First-principles data

## a-In-Zn-O (cation ratio In:Zn = 2:1), O atom (bonded to 4 In and 1 Zn at 2.08 to 2.42 Å), quenched structure 5, no defects
r²SCAN with semicore states results
remark: such values missed their lab check; a learned potential made the glass
¹⁷O quadrupolar coupling constant C_Q: 2.53 MHz

## a-Ga-Zn-O (cation ratio Ga:Zn = 1:2), O atom (bonded to 1 Ga and 2 Zn; 3.22 Å from the defect) at an O vacancy holding one H (charge +1; as H on metal; the missing O was bonded to 1 Ga and 3 Zn; nearest metals Zn at 1.8 Å, Zn at 1.9 Å, Zn at 2.8 Å, Ga at 3.0 Å and Zn at 3.2 Å)
r²SCAN results
remark: such values missed their lab check; a learned potential made the glass; includes a lasting rearrangement of the glass
¹⁷O quadrupolar coupling constant C_Q: -3.30 MHz
EFG tensor asymmetry: 0.83

## a-InGaZnO (In:Ga:Zn = 5:1:3), O atom (bonded to 3 In and 1 Zn; to 2 In and 2 Zn without the defect; 3.73 Å from the defect) at an O vacancy (charge +2; the missing O was bonded to 1 In, 1 Ga and 1 Zn; nearest metals Ga at 1.8 Å, Zn at 2.1 Å, In at 2.4 Å, Zn at 3.3 Å and In at 3.4 Å)
r²SCAN results
remark: such values missed their lab check; a learned potential made the glass
¹⁷O quadrupolar coupling constant C_Q: -1.84 MHz
EFG tensor asymmetry: 0.50

## a-InGaZnO (In:Ga:Zn = 1:1:2), O atom (bonded to 3 In; 3.56 Å from the defect) at interstitial H (charge -1; as a hydroxyl; nearest metals Zn at 2.5 Å, Zn at 2.6 Å, Zn at 2.6 Å, Zn at 2.6 Å and In at 2.7 Å)
HSE06 on r²SCAN geometries results
remark: such values missed their lab check; a learned potential made the glass; it may ionize in a larger cell; metals trap two of the electrons, and in HSE06 such forms are almost never as stable as charge +1; includes a lasting rearrangement of the glass
¹⁷O quadrupolar coupling constant C_Q: 4.92 MHz

## amorphous Ga-Zn oxide (Ga:Zn = 5:1), O atom (bonded to 2 Ga and 1 Zn; 3.83 Å from the defect) at interstitial H (charge +1; as a hydroxyl; nearest metals Ga at 2.4 Å, Ga at 2.4 Å, Ga at 2.8 Å, Ga at 3.0 Å and Ga at 3.1 Å)
HSE06 on r²SCAN geometries results
remark: such values missed their lab check; a learned potential made the glass
¹⁷O quadrupolar coupling constant C_Q: 5.46 MHz

## a-InGaZnO (In:Ga:Zn = 3:2:1), O atom (bonded to 1 In and 2 Ga; 2.89 Å from the defect) at an O vacancy (charge +2; the missing O was bonded to 4 In; nearest metals In at 2.3 Å, In at 2.4 Å, In at 2.6 Å, In at 2.7 Å and Ga at 3.3 Å)
r²SCAN results
remark: such values missed their lab check; a learned potential made the glass; the structure isn't a minimum in HSE06
¹⁷O quadrupolar coupling constant C_Q: 5.70 MHz
EFG tensor asymmetry: 0.63

## amorphous In-Ga-Zn oxide (In:Ga:Zn = 1:2:1), O atom (bonded to 2 Ga and 1 Zn at 1.88 to 2.03 Å), defect-free, quenched sample 5
LAK on r²SCAN geometries results
remark: such values missed their lab check; a learned potential made the glass
¹⁷O quadrupolar coupling constant C_Q: 3.70 MHz

## a-In-Zn-O (cation ratio In:Zn = 1:2), O atom (of a hydroxyl; neighbours Zn at 1.92 Å (which has 4 O), Zn at 2.04 Å (4 O), In at 2.35 Å (6 O); H at 1.000 Å; 1.0 Å from the defect) at interstitial H (charge -1; as a hydroxyl; nearest metals Zn at 2.3 Å, Zn at 2.4 Å, In at 2.8 Å, Zn at 3.0 Å and In at 3.0 Å)
HSE06 on r²SCAN geometries results
remark: such values missed their lab check; a learned potential made the glass; it may ionize in a larger cell; metals trap two of the electrons, and in HSE06 such forms are almost never as stable as charge +1
¹⁷O quadrupolar coupling constant C_Q: -3.98 MHz
EFG tensor asymmetry: 0.36

## a-In-Ga-O (cation ratio In:Ga = 2:1), O atom (bonded to 1 In and 2 Ga; 3.50 Å from the defect) at interstitial H (charge +1; as a hydroxyl; nearest metals Ga at 2.4 Å, In at 2.6 Å, Ga at 2.7 Å, In at 2.7 Å and Ga at 2.8 Å)
r²SCAN results
remark: such values missed their lab check; a learned potential made the glass
¹⁷O quadrupolar coupling constant C_Q: 3.79 MHz
EFG tensor asymmetry: 0.69

## a-Ga-Zn-O (cation ratio Ga:Zn = 1:1), O atom (bonded to 4 Zn at 1.90 to 1.98 Å), quenched structure 4, no defects
r²SCAN with semicore states results
remark: such values missed their lab check; a learned potential made the glass
¹⁷O quadrupolar coupling constant C_Q: -1.34 MHz

## a-In-Zn-O (cation ratio In:Zn = 1:3), O atom (bonded to 1 In and 3 Zn at 1.92 to 2.19 Å), quenched structure 6, no defects
r²SCAN with semicore states results
remark: such values missed their lab check; a learned potential made the glass
¹⁷O quadrupolar coupling constant C_Q: 2.05 MHz

## a-InGaZnO (In:Ga:Zn = 2:1:1), O atom (bonded to 1 In and 2 Ga; 3.79 Å from the defect) at interstitial H (charge +1; as a hydroxyl; nearest metals Ga at 2.4 Å, Ga at 2.6 Å, Ga at 2.8 Å, In at 3.1 Å and Zn at 3.1 Å)
r²SCAN results
remark: such values missed their lab check; a learned potential made the glass
¹⁷O quadrupolar coupling constant C_Q: 6.03 MHz
EFG tensor asymmetry: 0.39

## In2O3 with an amorphous structure, O atom (neighbours In at 2.07 Å (which has 5 O), In at 2.19 Å (5 O), In at 2.24 Å (5 O), In at 2.46 Å (6 O); 2.88 Å from the defect) at an O vacancy holding one H (charge +1; as H on metal; the missing O was bonded to 4 In; nearest metals In at 2.2 Å, In at 2.3 Å, In at 2.3 Å, In at 2.6 Å and In at 3.9 Å)
HSE06 on r²SCAN geometries results
remark: such values missed their lab check; a learned potential made the glass
¹⁷O quadrupolar coupling constant C_Q: 2.23 MHz
EFG tensor asymmetry: 0.17

## amorphous In-Ga oxide (In:Ga = 1:2), O atom (bonded to 1 In and 2 Ga; 2.84 Å from the defect) at an O vacancy holding one H (charge +1; as H on metal; the missing O was bonded to 1 In and 2 Ga; nearest metals Ga at 1.7 Å, In at 2.0 Å, Ga at 2.6 Å, Ga at 3.3 Å and In at 3.4 Å)
LAK on r²SCAN geometries results
remark: such values missed their lab check; a learned potential made the glass
¹⁷O quadrupolar coupling constant C_Q: 4.96 MHz

## low-density amorphous structure of InGaZnO4 at 5.24 grams per cubic centimetre, O atom (bonded to 1 In and 2 Ga; 3.47 Å from the defect) at an O vacancy with one H 4.2 Å away (charge -1; as H on metal; the missing O was bonded to 2 In and 1 Zn; the metals nearest to the vacant site are In at 1.6 Å, In at 1.8 Å, Zn at 2.2 Å, Zn at 2.6 Å and In at 3.4 Å)
r²SCAN results
remark: such values missed their lab check; a learned potential made the glass; metals trap two of the electrons, and in HSE06 such forms are almost never as stable as charge +1
¹⁷O quadrupolar coupling constant C_Q: 4.53 MHz
EFG tensor asymmetry: 0.58

## a-InGaZnO (In:Ga:Zn = 1:4:1), O atom (bonded to 1 In and 3 Ga at 1.84 to 2.61 Å), quenched structure 6, no defects
r²SCAN with semicore states results
remark: such values missed their lab check; a learned potential made the glass
¹⁷O quadrupolar coupling constant C_Q: 3.21 MHz

## a-In-Ga-O (cation ratio In:Ga = 1:5), O atom (bonded to 1 In and 2 Ga; 3.64 Å from the defect) (the higher in coupling of 2 such) at interstitial H (charge -1; as a hydroxyl; nearest metals Ga at 2.2 Å, In at 2.6 Å, Ga at 2.8 Å, Ga at 2.8 Å and Ga at 3.1 Å)
r²SCAN results
remark: such values missed their lab check; a learned potential made the glass; metals trap two of the electrons, and in HSE06 such forms are almost never as stable as charge +1; includes a lasting rearrangement of the glass
¹⁷O quadrupolar coupling constant C_Q: 6.54 MHz
EFG tensor asymmetry: 0.58

## a-In-Ga-O (cation ratio In:Ga = 3:1), O atom (bonded to 3 In and 1 Ga at 2.03 to 2.21 Å), quenched structure 8, no defects
LAK on r²SCAN geometries results
remark: such values missed their lab check; a learned potential made the glass
¹⁷O quadrupolar coupling constant C_Q: 2.24 MHz

## a-InGaZnO (In:Ga:Zn = 2:1:2), O atom (bonded to 2 In and 1 Ga at 1.83 to 2.15 Å) (the higher in coupling of 2 such), quenched structure 7, no defects
r²SCAN with semicore states results
remark: such values missed their lab check; a learned potential made the glass
¹⁷O quadrupolar coupling constant C_Q: 5.65 MHz

## amorphous In-Ga-Zn oxide (In:Ga:Zn = 2:1:3), O atom (bonded to 4 In at 2.08 to 2.40 Å), defect-free, quenched sample 6
r²SCAN with semicore states results
remark: such values missed their lab check; a learned potential made the glass
¹⁷O quadrupolar coupling constant C_Q: -2.35 MHz

## a-InGaZnO (In:Ga:Zn = 3:1:1), O atom (bonded to 3 In and 1 Ga; 2.60 Å from the defect) at an O vacancy with one H 2.8 Å away (charge -1; as H on metal; the missing O was bonded to 3 In and 1 Ga; the metals nearest to the vacant site are Ga at 1.4 Å, In at 2.0 Å, In at 2.5 Å, In at 3.6 Å and Ga at 3.9 Å)
HSE06 on r²SCAN geometries results
remark: such values missed their lab check; a learned potential made the glass; metals trap two of the electrons, and in HSE06 such forms are almost never as stable as charge +1
¹⁷O quadrupolar coupling constant C_Q: -2.97 MHz

## a-InGaZnO (In:Ga:Zn = 2:3:1), O atom (bonded to 1 In, 2 Ga and 1 Zn at 1.88 to 2.27 Å), quenched structure 8, no defects
r²SCAN with semicore states results
remark: such values missed their lab check; a learned potential made the glass
¹⁷O quadrupolar coupling constant C_Q: 4.20 MHz

## amorphous Ga-Zn oxide (Ga:Zn = 2:1), O atom (bonded to 2 Ga; 3.70 Å from the defect) at an O vacancy (charge +2; the missing O was bonded to 2 Ga and 1 Zn; nearest metals Ga at 1.8 Å, Zn at 2.3 Å, Ga at 2.4 Å, Ga at 3.1 Å and Ga at 3.1 Å)
r²SCAN results
remark: such values missed their lab check; a learned potential made the glass
¹⁷O quadrupolar coupling constant C_Q: -5.49 MHz
EFG tensor asymmetry: 0.50

## amorphous In-Ga-Zn oxide (In:Ga:Zn = 4:1:1), O atom (bonded to 3 In and 1 Ga; 3.10 Å from the defect) at an O vacancy holding two H (charge +2; as one H on metal and a hydroxyl; the missing O was bonded to 3 In and 1 Zn; nearest metals In at 2.1 Å, In at 2.3 Å, Zn at 2.3 Å, In at 2.6 Å and Ga at 3.3 Å)
HSE06 on r²SCAN geometries results
remark: such values missed their lab check; a learned potential made the glass
¹⁷O quadrupolar coupling constant C_Q: 3.18 MHz

## amorphous Ga2O3, O atom (bonded to 3 Ga at 1.82 to 1.95 Å), defect-free, quenched sample 7
LAK on r²SCAN geometries results
remark: such values missed their lab check; a learned potential made the glass
¹⁷O quadrupolar coupling constant C_Q: 5.88 MHz

## a-InGaZnO (In:Ga:Zn = 1:3:6), O atom (bonded to 1 Ga and 3 Zn; 3.27 Å from the defect) at an O vacancy holding two H (charge +2; as one H on metal and a hydroxyl; the missing O was bonded to 4 Zn; nearest metals Zn at 1.8 Å, Zn at 2.1 Å, Zn at 2.7 Å, Zn at 2.9 Å and Ga at 3.5 Å)
r²SCAN results
remark: such values missed their lab check; a learned potential made the glass
¹⁷O quadrupolar coupling constant C_Q: 1.61 MHz
EFG tensor asymmetry: 0.40

## a-InGaZnO (In:Ga:Zn = 1:3:2), O atom (bonded to 1 In and 2 Ga; to 1 In, 2 Ga and 1 Zn without the defect; 2.08 Å from the defect) at an O vacancy (charge +2; the missing O was bonded to 3 Ga and 1 Zn; nearest metals Ga at 2.1 Å, Ga at 2.3 Å, Ga at 2.3 Å, Zn at 2.4 Å and Ga at 3.0 Å)
LAK on r²SCAN geometries results
remark: such values missed their lab check; a learned potential made the glass
¹⁷O quadrupolar coupling constant C_Q: 5.13 MHz

## a-InGaZnO (In:Ga:Zn = 10:1:1), O atom (bonded to 3 In and 1 Ga at 1.90 to 2.41 Å), quenched structure 6, no defects
LAK on r²SCAN geometries results
remark: such values missed their lab check; a learned potential made the glass; the sign means little, as η is near 1
¹⁷O quadrupolar coupling constant C_Q: -2.25 MHz

## amorphous In-Ga-Zn oxide (In:Ga:Zn = 5:1:6), O atom (bonded to 2 In and 2 Zn at 2.02 to 2.23 Å), defect-free, quenched sample 5
r²SCAN with semicore states results
remark: such values missed their lab check; a learned potential made the glass
¹⁷O quadrupolar coupling constant C_Q: 2.94 MHz

## amorphous In-Ga-Zn oxide (In:Ga:Zn = 3:1:2), O atom (bonded to 2 In, 1 Ga and 1 Zn; 3.67 Å from the defect) at an O vacancy (charge 0; the missing O was bonded to 2 In, 1 Ga and 1 Zn; nearest metals In at 1.7 Å, Ga at 1.8 Å, In at 2.7 Å, Zn at 2.7 Å and Ga at 3.6 Å)
r²SCAN results
remark: such values missed their lab check; a learned potential made the glass
¹⁷O quadrupolar coupling constant C_Q: 4.14 MHz
EFG tensor asymmetry: 0.84

## a-InGaZnO (In:Ga:Zn = 1:1:4), O atom (bonded to 2 In, 1 Ga and 1 Zn; 3.96 Å from the defect) at an O vacancy holding one H (charge -1; as H on metal; the missing O was bonded to 1 In and 2 Zn; nearest metals Zn at 1.6 Å, Zn at 1.8 Å, In at 1.8 Å, In at 2.8 Å and Zn at 2.8 Å)
LAK on r²SCAN geometries results
remark: such values missed their lab check; a learned potential made the glass; metals trap two of the electrons, and in HSE06 such forms are almost never as stable as charge +1
¹⁷O quadrupolar coupling constant C_Q: -2.24 MHz

## a-In-Ga-O (cation ratio In:Ga = 1:1), O atom (bonded to 2 In and 1 Ga at 1.86 to 2.11 Å), quenched structure 6, no defects
LAK on r²SCAN geometries results
remark: such values missed their lab check; a learned potential made the glass
¹⁷O quadrupolar coupling constant C_Q: 4.13 MHz